Formula & Space group & System & Method & Mean distance to the nearest neighbour [Å] & Shortest distance from Te to its first shell of neighbours [Å] & Longest distance from Te to its first shell of neighbours [Å] \\
\hline
Be4Zn2Se5Te & No. 156 & +1% biaxial strain in the (0001) plane, other dimensions held & HSE & 2.295 & 2.398 & 2.640 \\